Computed values

loss of one H atom from adsorbed CH3CH2CH3 to the Al/Rh-terminated RhAl(110) surface, leaving CH3CH2CH2* and H* by r2SCAN+rVV10//rev-vdW-DF2 (remark: not checked against measurements) → reaction energy (each species adsorbed separately) 0.24 eV
reaction Ru(Cp)* → Ru(cyclo[CCHCHCHCH])* + H* on Ru(0001) precovered with 3.9 CN per nm², simulation cell of 1.02 nm² in the surface plane by rev-vdW-DF2 (remark: this method puts whole depositions too far uphill) → reaction energy (each species adsorbed separately) 0.17 eV